First-principles data

r²SCAN+D3(BJ) predicts that HOF in P2_12_12_1, orthorhombic (P = 2 GPa) (remark: without LO-TO splitting) has a highest Γ-point phonon frequency of 3394 1/cm.
r²SCAN predicts that titanium vanadium silicide (Ti2VSi3) in Amm2, orthorhombic (-1.6% (100) biaxial strain) has a density of states within about 0.2 eV of the Fermi energy of 0.509 states/eV per atom, a ΔE vs. the undeformed cell of 4.349 meV atom⁻¹ and an average in-plane normal stress (+ tensile, − compressive) of -3.462 GPa.
SCAN+rVV10 gives Pt3STeSe4 in P1, triclinic an E_form of -0.50 eV per atom.
r²SCAN predicts that argyrodite Li6PO5Br has a V/N of 10.8 A^3/atom.
optB88-vdW predicts that rock-salt ScN (-1.5% (110) biaxial strain) has a lowest zone-center optical phonon frequency (negative if imaginary) of 285.5 1/cm.
TASK predicts that AlGa2P2Sb in Cm (+2% biaxial strain in the (100) plane, other dimensions held) has a calculated VBM–CBM gap of 1.45 eV.
DD-PBE0 gives ordered GaSb0.5P0.5 in P-4m2, tetragonal a calculated VBM–CBM gap of 0.56 eV.
HSEsol predicts that SnCa8GeP2 in I4/mmm, tetragonal has a density of states within about 0.4 eV of the Fermi energy of 0.328 states/eV per atom.
PET-OMAD-S (machine-learned potential) gives lanthanum indium selenide (LaInSe2) in Amm2, orthorhombic a V/N of 25.8 A^3/atom.
HSE gives eta-Mn3N2 in I4/mmm, tetragonal (+3% (001) biaxial strain) a calculated VBM–CBM gap of 0.00 eV.
r²SCAN+SOC predicts that In5AsSb4 in Cm has an E_form of -0.27 eV per atom.
GGA-PBEsol predicts that intermetallic Y3FeNi2 in P4/mmm, tetragonal has an E_form of -0.17 eV per atom.
PET-OMat-S (machine-learned potential) predicts that Li2CaThTe4 in P2/m has a B0 of 29 GPa.
TPSS predicts that intermetallic NbW4Mo in C2/m, monoclinic has a density of states within about 0.2 eV of the Fermi energy of 0.400 states/eV per atom.
r²SCAN predicts that Ru3Si2 in P-3m1 has a calculated density of 8.621 g/cm³, a mean nearest-neighbour (NN) spacing of 2.421 angstrom, an a of 3.981 angstrom, a length of lattice vector c of 5.043 angstrom and a Ru-site bond distance averaged over the first neighbor shell of 2.668 angstrom.
MS2 gives Bi2Ag2Ba2Se5S in Pm, monoclinic a calculated VBM–CBM gap of 0.91 eV.